DFT results

MoS2, 2D slab, two monolayers stacked with a 180° twist, sulfur over hollow sites | HSE03 | calculated smallest direct gap: 2.186 eV
Ti2ZrHfGe4 [Pmm2], SL with (m, n) = (1, 1) | PBE | mean distance from Zr to its 12 nearest neighbours: 3.009 Å
face-centered cubic Pd | PBE (remark: doubtful) | density of states within about 0.4 eV of the Fermi level: 1.623 states/eV per atom
TaBiPbSrO6 [Amm2], SL with (m, n) = (2, 2) | PBEsol | density: 7.844 g/cm³ | mean distance to the nearest neighbour: 2.073 Å | lattice constant a: 16.26 Å | lattice constant b: 6.238 Å | lattice constant c: 6.517 Å | mean distance from Pb to its 3 nearest neighbours: 2.387 Å